Calculated properties

Q: What does r2SCAN give for Nb4AlSb2 in #140?
A: The permittivity at 633 nm (ε1) is 7.7 and the permittivity at 633 nm (ε2) is 25.